Relaxed structures from a DFT study of the step N-H* + HfCl4 → N-HfCl3* + HCl on GaN(10-10), with one NH2 on each top Ga and one H on each top N

They can include metastable forms, forms that only their symmetry keeps from distorting, and reference structures, such as a clean host or a free molecule. Many lattices were held, and may come from another functional. Learned potentials proposed many of the starting structures, and made any amorphous part.

A slab (3 Cl, 48 Ga, 35 H, 1 Hf and 60 N atoms), relaxed in r2SCAN+rVV10 with the first 72 atoms held:
147
Lattice="10.8451 0 0 -4.9375 9.0948 0 0 0 27" pbc="T T F"
H 2.153 0.94 4.75
H 4.947 2.454 4.751
H 7.739 3.969 4.75
H -0.313 5.485 4.751
H 2.476 7.003 4.75
H 5.271 8.517 4.751
H 4.32 0.944 4.898
H 7.113 2.458 4.898
H -0.94 3.975 4.899
H 1.854 5.49 4.899
H 4.644 7.007 4.898
H -3.407 8.523 4.898
N 1.445 0.383 5.221
N 4.237 1.899 5.221
N 7.03 3.414 5.221
N -1.023 4.93 5.222
N 1.769 6.446 5.222
N 4.561 7.962 5.221
H 8.385 1.216 6.229
H 0.332 2.733 6.229
H 3.125 4.248 6.229
H 5.918 5.764 6.229
H -2.135 7.279 6.229
H 0.656 8.796 6.229
Ga 1.394 0.711 7.059
Ga 4.186 2.227 7.059
Ga 6.979 3.743 7.059
Ga -1.074 5.258 7.059
Ga 1.718 6.775 7.06
Ga 4.51 8.29 7.059
N 8.537 0.934 7.198
N 0.484 2.45 7.198
N 3.276 3.966 7.198
N 6.068 5.481 7.198
N -1.985 6.997 7.198
N 0.807 8.513 7.198
N 3.084 0.95 8.024
N 5.876 2.466 8.024
N 8.668 3.982 8.024
N 0.615 5.498 8.025
N 3.407 7.013 8.024
N 6.199 8.529 8.024
Ga 6.809 0.778 8.062
Ga -1.244 2.294 8.062
Ga 1.548 3.81 8.062
Ga 4.341 5.326 8.062
Ga -3.712 6.841 8.062
Ga -0.92 8.357 8.062
N 7.122 0.198 9.877
Ga 2.79 1.514 9.855
N -0.93 1.714 9.877
Ga 5.582 3.03 9.856
N 1.862 3.23 9.877
Ga 8.374 4.546 9.856
N 4.654 4.745 9.877
Ga 0.321 6.062 9.856
N -3.399 6.261 9.877
Ga 3.113 7.577 9.856
N -0.607 7.777 9.878
Ga 5.905 9.093 9.855
Ga 5.421 0.001 10.798
N 1.697 0.198 10.781
Ga 8.213 1.517 10.797
N 4.489 1.714 10.781
Ga 0.16 3.033 10.798
N 7.282 3.229 10.782
Ga 2.952 4.549 10.798
N -0.771 4.745 10.781
Ga 5.745 6.064 10.798
N 2.021 6.261 10.781
Ga -2.309 7.58 10.798
N 4.813 7.777 10.781
Ga 1.395 0.759 12.618
N 8.518 0.955 12.63
Ga 4.189 2.273 12.616
N 0.464 2.471 12.629
Ga 6.979 3.785 12.619
N 3.255 3.984 12.621
Ga -1.073 5.306 12.617
N 6.051 5.502 12.631
Ga 1.718 6.823 12.619
N -2.002 7.019 12.631
Ga 4.507 8.336 12.617
N 0.789 8.535 12.633
N 3.097 0.955 13.543
N 5.889 2.466 13.539
Ga 1.556 3.792 13.55
N -2.164 3.986 13.54
Ga 4.342 5.302 13.542
N 0.624 5.506 13.546
Ga -3.701 6.819 13.549
N 3.419 7.019 13.545
N 6.211 8.53 13.542
Ga 6.821 0.753 13.566
Ga 9.611 2.27 13.558
Ga -0.909 8.337 13.556
Ga 10.829 0.015 15.361
N 7.126 0.198 15.398
Ga 2.784 1.547 15.362
N 9.913 1.708 15.39
Ga 5.573 3.039 15.361
N 1.863 3.239 15.373
Ga -2.469 4.549 15.365
N 4.636 4.732 15.36
Ga 0.32 6.079 15.374
N -3.39 6.259 15.396
Ga 3.102 7.593 15.371
N -0.613 7.778 15.398
N 1.705 0.188 16.233
N 7.297 3.2 16.232
N -0.749 4.717 16.243
N 4.837 7.734 16.24
N 4.504 1.684 16.25
Ga 5.748 6 16.303
N 2.04 6.237 16.254
Ga -2.309 7.58 16.303
Ga 8.234 1.489 16.378
Ga 0.189 2.986 16.35
Ga 2.959 4.515 16.36
Ga 0.511 9.06 16.38
H 1.52 0.552 17.178
H 4.348 2.06 17.193
H 7.122 3.56 17.177
H -0.938 4.94 17.226
H 1.814 6.613 17.187
H 4.718 7.999 17.221
N 0.641 2.404 18.08
N 3.356 3.911 18.102
N 5.994 5.343 18.057
N 0.876 8.379 18.095
N 8.318 1.047 18.193
H 5.274 4.632 18.244
N -2.105 7.266 18.238
H 2.715 3.165 18.375
H -1.168 6.902 18.412
H 1.718 8.87 18.42
H 9.05 0.434 18.537
H -0.081 1.795 18.459
H -2.113 8.211 18.624
H 0.679 3.179 18.738
H 8.319 1.861 18.802
H 3.272 4.625 18.822
H 0.17 8.584 18.796
Cl -1.869 4.474 19.436
Hf 7.156 6.116 19.415
Cl 6.216 8.372 19.482
Cl 6.35 5.487 21.525

A slab (3 Cl, 48 Ga, 35 H, 1 Hf and 60 N atoms), relaxed in rev-vdW-DF2 with the first 72 atoms held:
147
Lattice="10.8451 0 0 -4.9375 9.0948 0 0 0 27" pbc="T T F"
H 2.153 0.94 4.75
H 4.947 2.454 4.751
H 7.739 3.969 4.75
H -0.313 5.485 4.751
H 2.476 7.003 4.75
H 5.271 8.517 4.751
H 4.32 0.944 4.898
H 7.113 2.458 4.898
H -0.94 3.975 4.899
H 1.854 5.49 4.899
H 4.644 7.007 4.898
H -3.407 8.523 4.898
N 1.445 0.383 5.221
N 4.237 1.899 5.221
N 7.03 3.414 5.221
N -1.023 4.93 5.222
N 1.769 6.446 5.222
N 4.561 7.962 5.221
H 8.385 1.216 6.229
H 0.332 2.733 6.229
H 3.125 4.248 6.229
H 5.918 5.764 6.229
H -2.135 7.279 6.229
H 0.656 8.796 6.229
Ga 1.394 0.711 7.059
Ga 4.186 2.227 7.059
Ga 6.979 3.743 7.059
Ga -1.074 5.258 7.059
Ga 1.718 6.775 7.06
Ga 4.51 8.29 7.059
N 8.537 0.934 7.198
N 0.484 2.45 7.198
N 3.276 3.966 7.198
N 6.068 5.481 7.198
N -1.985 6.997 7.198
N 0.807 8.513 7.198
N 3.084 0.95 8.024
N 5.876 2.466 8.024
N 8.668 3.982 8.024
N 0.615 5.498 8.025
N 3.407 7.013 8.024
N 6.199 8.529 8.024
Ga 6.809 0.778 8.062
Ga -1.244 2.294 8.062
Ga 1.548 3.81 8.062
Ga 4.341 5.326 8.062
Ga -3.712 6.841 8.062
Ga -0.92 8.357 8.062
N 7.122 0.198 9.877
Ga 2.79 1.514 9.855
N -0.93 1.714 9.877
Ga 5.582 3.03 9.856
N 1.862 3.23 9.877
Ga 8.374 4.546 9.856
N 4.654 4.745 9.877
Ga 0.321 6.062 9.856
N -3.399 6.261 9.877
Ga 3.113 7.577 9.856
N -0.607 7.777 9.878
Ga 5.905 9.093 9.855
Ga 5.421 0.001 10.798
N 1.697 0.198 10.781
Ga 8.213 1.517 10.797
N 4.489 1.714 10.781
Ga 0.16 3.033 10.798
N 7.282 3.229 10.782
Ga 2.952 4.549 10.798
N -0.771 4.745 10.781
Ga 5.745 6.064 10.798
N 2.021 6.261 10.781
Ga -2.309 7.58 10.798
N 4.813 7.777 10.781
Ga 1.396 0.757 12.633
N 8.517 0.956 12.643
Ga 4.188 2.27 12.63
N 0.463 2.473 12.642
Ga 6.98 3.783 12.633
N 3.254 3.986 12.634
Ga -1.071 5.304 12.633
N 6.051 5.503 12.644
Ga 1.718 6.82 12.635
N -2.003 7.021 12.645
Ga 4.509 8.335 12.632
N 0.788 8.536 12.646
Ga 6.824 0.75 13.595
N 3.097 0.955 13.573
Ga 9.612 2.266 13.587
N 5.887 2.466 13.566
Ga 1.559 3.79 13.581
N -2.164 3.987 13.569
Ga 4.343 5.3 13.572
N 0.623 5.508 13.578
Ga -3.7 6.816 13.58
N 3.418 7.021 13.576
Ga -0.907 8.335 13.589
N 6.211 8.531 13.573
Ga 10.83 0.011 15.402
N 7.124 0.201 15.44
Ga 2.786 1.545 15.401
N 9.908 1.708 15.431
Ga 5.573 3.036 15.397
N 1.86 3.241 15.415
Ga -2.468 4.545 15.404
N 4.633 4.734 15.402
Ga 0.322 6.076 15.418
N -3.392 6.26 15.439
Ga 3.101 7.591 15.414
N -0.614 7.78 15.444
N 1.704 0.191 16.29
N 4.503 1.687 16.308
N 7.293 3.202 16.286
N -0.752 4.715 16.301
N 2.037 6.241 16.315
N 4.837 7.734 16.299
Ga 8.23 1.489 16.439
Ga 0.186 2.981 16.408
Ga 2.957 4.516 16.418
Ga 5.75 5.996 16.364
Ga -2.31 7.579 16.364
Ga 0.512 9.061 16.443
H 1.521 0.574 17.238
H 7.103 3.583 17.231
H 4.343 2.079 17.254
H -0.948 4.949 17.29
H 1.802 6.634 17.251
H 4.712 8.011 17.285
N 0.658 2.386 18.142
N 6.003 5.311 18.119
N 3.365 3.904 18.169
N 0.898 8.363 18.16
N 8.307 1.047 18.267
H 5.261 4.603 18.302
N -2.115 7.267 18.315
H 2.717 3.149 18.436
H -0.058 1.753 18.518
H -1.169 6.904 18.496
H 1.738 8.88 18.488
H 9.049 0.43 18.613
H -2.132 8.221 18.703
H 0.669 3.167 18.809
H 8.314 1.875 18.873
H 3.261 4.627 18.89
H 0.181 8.557 18.866
Cl -1.836 4.481 19.525
Hf 7.15 6.092 19.498
Cl 6.191 8.344 19.59
Cl 6.333 5.424 21.6

A slab (3 Cl, 48 Ga, 35 H, 1 Hf and 60 N atoms), relaxed in PBEsol with the first 72 atoms held:
147
Lattice="10.8451 0 0 -4.9375 9.0948 0 0 0 27" pbc="T T F"
H 2.153 0.94 4.75
H 4.947 2.454 4.751
H 7.739 3.969 4.75
H -0.313 5.485 4.751
H 2.476 7.003 4.75
H 5.271 8.517 4.751
H 4.32 0.944 4.898
H 7.113 2.458 4.898
H -0.94 3.975 4.899
H 1.854 5.49 4.899
H 4.644 7.007 4.898
H -3.407 8.523 4.898
N 1.445 0.383 5.221
N 4.237 1.899 5.221
N 7.03 3.414 5.221
N -1.023 4.93 5.222
N 1.769 6.446 5.222
N 4.561 7.962 5.221
H 8.385 1.216 6.229
H 0.332 2.733 6.229
H 3.125 4.248 6.229
H 5.918 5.764 6.229
H -2.135 7.279 6.229
H 0.656 8.796 6.229
Ga 1.394 0.711 7.059
Ga 4.186 2.227 7.059
Ga 6.979 3.743 7.059
Ga -1.074 5.258 7.059
Ga 1.718 6.775 7.06
Ga 4.51 8.29 7.059
N 8.537 0.934 7.198
N 0.484 2.45 7.198
N 3.276 3.966 7.198
N 6.068 5.481 7.198
N -1.985 6.997 7.198
N 0.807 8.513 7.198
N 3.084 0.95 8.024
N 5.876 2.466 8.024
N 8.668 3.982 8.024
N 0.615 5.498 8.025
N 3.407 7.013 8.024
N 6.199 8.529 8.024
Ga 6.809 0.778 8.062
Ga -1.244 2.294 8.062
Ga 1.548 3.81 8.062
Ga 4.341 5.326 8.062
Ga -3.712 6.841 8.062
Ga -0.92 8.357 8.062
N 7.122 0.198 9.877
Ga 2.79 1.514 9.855
N -0.93 1.714 9.877
Ga 5.582 3.03 9.856
N 1.862 3.23 9.877
Ga 8.374 4.546 9.856
N 4.654 4.745 9.877
Ga 0.321 6.062 9.856
N -3.399 6.261 9.877
Ga 3.113 7.577 9.856
N -0.607 7.777 9.878
Ga 5.905 9.093 9.855
Ga 5.421 0.001 10.798
N 1.697 0.198 10.781
Ga 8.213 1.517 10.797
N 4.489 1.714 10.781
Ga 0.16 3.033 10.798
N 7.282 3.229 10.782
Ga 2.952 4.549 10.798
N -0.771 4.745 10.781
Ga 5.745 6.064 10.798
N 2.021 6.261 10.781
Ga -2.309 7.58 10.798
N 4.813 7.777 10.781
Ga 1.395 0.759 12.618
N 8.518 0.955 12.629
Ga 4.187 2.273 12.615
N 0.463 2.471 12.63
Ga 6.978 3.786 12.617
N 3.254 3.985 12.62
Ga -1.073 5.306 12.618
N 6.051 5.502 12.631
Ga 1.716 6.823 12.62
N -2.003 7.02 12.633
Ga 4.507 8.337 12.616
N 0.787 8.535 12.634
N 3.098 0.954 13.541
N 5.888 2.466 13.536
N -2.164 3.986 13.539
Ga 4.341 5.303 13.542
N 0.622 5.508 13.549
N 3.418 7.021 13.544
N 6.211 8.529 13.541
Ga 6.822 0.754 13.564
Ga 9.609 2.269 13.558
Ga 1.556 3.794 13.55
Ga -3.702 6.818 13.552
Ga -0.909 8.337 13.56
Ga 10.827 0.012 15.359
N 7.126 0.201 15.394
Ga 2.787 1.549 15.358
N 9.907 1.705 15.391
Ga 5.571 3.038 15.356
N 1.862 3.241 15.371
Ga -2.469 4.546 15.362
N 4.632 4.732 15.358
Ga 0.319 6.077 15.379
N -3.391 6.259 15.402
Ga 3.099 7.593 15.371
N -0.617 7.778 15.405
N 1.702 0.197 16.231
N 7.291 3.204 16.232
N -0.75 4.71 16.245
N 4.837 7.73 16.239
N 4.503 1.686 16.253
Ga 0.187 2.982 16.343
Ga 5.746 5.996 16.303
N 2.035 6.244 16.261
Ga -2.317 7.589 16.305
Ga 8.225 1.494 16.38
Ga 2.953 4.525 16.357
Ga 0.511 9.063 16.379
H 1.515 0.586 17.179
H 4.339 2.088 17.196
H 7.099 3.593 17.176
H -0.952 4.928 17.239
H 1.793 6.666 17.19
H 4.725 8.001 17.23
N 5.976 5.297 18.05
N 0.658 2.381 18.065
N 3.357 3.884 18.086
N 0.949 8.36 18.066
N 8.305 1.042 18.197
H 5.216 4.597 18.212
N -2.131 7.279 18.244
H 2.69 3.132 18.329
H -0.051 1.732 18.43
H -1.186 6.913 18.433
H 1.779 8.91 18.384
H 9.059 0.431 18.533
H -2.162 8.23 18.639
H 0.656 3.152 18.744
H 8.316 1.87 18.804
H 3.255 4.591 18.823
H 0.24 8.495 18.793
Cl -1.856 4.496 19.402
Hf 7.14 6.098 19.391
Cl 6.164 8.334 19.461
Cl 6.406 5.494 21.525
